PBEsol predicts that antisite disorder in Pd2Al3 in P-3m1 (long-range order parameter 0.75, where 1 is ordered and 0 random) has a typical distance from Pd to the nearest Pd of 2.81 Å, a typical distance from Pd to the nearest Al of 2.48 Å and a typical distance from Al to the nearest Al of 2.77 Å.